Calculated properties

* β-Ga2O3 in C2/m, Mo on Ga's site, charge +2, spin 1/2, on the Ga site with 6 O at a mean 2.00 Å, about Cs symmetry, nucleus: Ga with 4 O at 1.81 to 1.89 Å, 3.37 Å from the atom with the most spin, mean of 2 alike: HSE06 (remark: the isotropic part lacks core polarization) ⁶⁹Ga principal hyperfine coupling constant (smallest in magnitude) 63.3 MHz, intermediate-magnitude principal value of the ⁶⁹Ga hyperfine tensor 63.7 MHz, largest-magnitude principal value of the ⁶⁹Ga hyperfine tensor 74.8 MHz